Simulation summary

We ran r²SCAN on BaPt3In2 in P6/mmm, #191 and found that its principal component of the electric field gradient at the platinum site is 9.49 ×10²¹ V/m² and its electric field gradient asymmetry η at the platinum nucleus is 0.70.
We ran HSE06 with spin–orbit coupling on HgInPSe in R3m, #160 and found that its thermoelectric power of the undoped crystal at room temperature is -707 μV/K, its thermoelectric power of the undoped crystal at 600 K is -370 μV/K and its thermoelectric power of the undoped crystal at 900 K is -242 μV/K.